Q: What does DFT-HSE06 give for the neutral point defect V_O (site 4 of 4) in monoclinic MgO8Ta2Zr (space group P2) (24 atoms per supercell, pure elements as reference) (remark: doubtful: it includes the strain energy of another functional's geometry)?
A: The formation energy is 6.2 eV.